| compound | space group | system | theory | result |
|---|---|---|---|---|
| NbIr | Pmma | - | PBEsol | DOS within ~0.2 eV of E<sub>F</sub> 0.984 states/eV per atom; average Fermi velocity 4.170 10⁵ m/s |
| ordered Hf<sub>0.5</sub>Zr<sub>0.5</sub>Cl<sub>3</sub> | P312, #149 | at a pressure of 6 GPa | PBE+D3(BJ) | DOS within ~0.2 eV of E<sub>F</sub> 0.675 states/eV per atom |
| Pb2NBr | R-3m | - | BLYP | DOS within ~0.2 eV of E<sub>F</sub> 0.107 states/eV per atom |
| CHfSiTi | R3m, #160 | (0001)-plane biaxial strain: +3% | PBE | DOS within ~0.2 eV of E<sub>F</sub> 0.469 states/eV per atom; average Fermi velocity 4.391 10⁵ m/s; ΔE vs. the undeformed cell 16.95 meV atom⁻¹; mean biaxial stress (tension positive) 6.402 GPa |
| ordered VTa<sub>0.5</sub>Nb<sub>0.5</sub>C<sub>2</sub> | C2/m, #12 | - | revPBE | DOS within ~0.2 eV of E<sub>F</sub> 0.424 states/eV per atom |
| gamma-CuTi | P4/nmm, #129 | - | PBEsol | DOS within ~0.2 eV of E<sub>F</sub> 0.625 states/eV per atom; average Fermi velocity 3.774 10⁵ m/s |
| δ-hafnium(III) nitride | - | - | PBE | DOS within ~0.2 eV of E<sub>F</sub> 0.305 states/eV per atom; average Fermi velocity 10.83 10⁵ m/s |
| PdPtSi<sub>2</sub> | Pmn2<sub>1</sub>, #31 | under uniaxial strain of +3% in the [010] direction | r2SCAN | DOS within ~0.2 eV of E<sub>F</sub> 0.233 states/eV per atom; ΔE vs. the undeformed cell 7.198 meV atom⁻¹; uniaxial stress (tension positive) 4.897 GPa |